Calculations on TiW [P4/mmm] with r2SCAN+rVV10 (remark: doubtful: it includes the strain energy of another functional's geometry) yield a ΔE vs. Fd3̄m order of 146.2 meV atom⁻¹.